Calculated properties

We ran PBEsol on W2TaN3 [No. 155] (remark: without LO-TO splitting) and found that its highest zone-center phonon is 559 cm⁻¹.